Computed values

crystal; space group; system; functional; remark; result
YScN2; P2/m; P substituting for N (site 2 of 4), 1 in 12; DFT-PBEsol; -; substitution energy 2.39 eV
CaSn2Te3; -; film, in (001) orientation,, parent-cubic {110} orientation, with a thickness of about 13 Å; HISS; -; theoretical minimum direct band gap 0.750 eV
Zr3AlC2 MAX phase; -; Si incorporated on the C sublattice (Si_C), 1 out of 16; DFT (r2SCAN); -; density of states within about 0.4 eV of the Fermi energy 0.278 states/eV per atom
Hf3Zr3NiBi2; P31m; neutral Hf vacancy, 27-atom cell, from the pure elements; PET-MAD-S 1.6 (machine-learned potential); -; formation enthalpy 2.75 eV
YZr2Pd9; P4/mmm; neutral Zr antisite on the Pd site (Zr_Pd) (site 1 of 4), 24-atom supercell; hybrid DFT (HSE06); -; density of states within about 0.4 eV of the Fermi energy 0.328 states/eV per atom
In3Ga2As2Sb3; R3m; (11-20) surface, 4.4 Å film; DFT (r2SCAN); -; conduction band minimum below the vacuum level 3.68 eV
BaAu2AlSn; P4/nmm; neutral Sn antisite on the Au site (Sn_Au) (4-fold site), 30-atom supercell, elemental reference states; hybrid DFT (HSE06); doubtful: it includes the strain energy of another functional's geometry; formation enthalpy 0.43 eV
LaIrPtSi2(100); P4/nmm; 8.4 Å slab; WC; doubtful: it includes the strain energy of another functional's geometry; surface energy per unit area 1.69 J/m2
Sc4BiTe2Se; P2/m; S incorporated on the Se sublattice (S_Se), 1 out of 4; DFT-PBEsol; -; substitution energy -0.62 eV
Pd3S2; R32; (0001) surface, 10.3 Å film; PBEsol+DMFT; -; "largest long-lived d-shell local moment in the paramagnetic state 0.056 μB; max. instantaneous d moment 0.875 μB; quasiparticle mass enhancement factor m*/mb 1.105"
Li5CuO4(100); P-1; 9.9 Å slab; DFT (r2SCAN); -; theoretical bandgap 1.41 eV
FrInO2; I-42d; (110) surface, 6.7 Å film; DFT-PBEsol; -; conduction band minimum below the vacuum level 3.17 eV
CaIrIn4(001); Pmma; 7.4 Å slab; HSEsol; -; density of states within about 0.2 eV of the Fermi energy 0.809 states/eV per atom
V5Cr4Zn(110); P4/mmm; 4.1 Å slab; HISS; -; theoretical bandgap 0.00 eV
TiAgAl2; I-4m2; neutral Ag vacancy, 36-atom cell; DFT (r2SCAN); -; "avg. 1NN radial relaxation around the defect (+ outward, − inward) -0.013 Å; maximum host-atom displacement Δr_max 0.138 Å"
anticotunnite Cs2S(110); -; 13.5 Å slab; rev-vdW-DF2; -; conduction band minimum below the vacuum level 1.56 eV